DFT results

Within TASK, a Si vacancy with N in place of C beside it near the interface of nitrided SiO2 on the polar faces of 4H-SiC (3.2 Å into the 4H-SiC from interface 1, the Si face, (0001), of 4H-SiC against nitrided SiO2) (remark: one site in one model; the same calculation in HSE06 missed its lab check) is found to have a transition level above valence band of 4H-SiC (-1/-2) of 1.68 eV and a transition level above valence band of 4H-SiC (-2/-3) of 2.41 eV.